Calculated properties

| Compound | Case | Functional | Average Zn–O(carboxyl) bond length [angstrom] | Average Zn–N(amine) bond length [angstrom] | Average Zn–O distance to the coordinated water molecules [angstrom] | Number of solute–H···OH₂ hydrogen bonds to the outer waters | Count of accepted hydrogen bonds from outer-sphere water |
|---|---|---|---|---|---|---|---|
| neutral complex [Zn(C4H5NO4)(H2O)3] in water | octahedral, singlet, ligand bound by 1 amine N and 2 carboxyl O; ligand, in any protonation state: L-aspartate | B3LYP-D4/C-PCM with 12 explicit outer waters | 2.126 | 2.112 | 2.163 | 7 | 6 |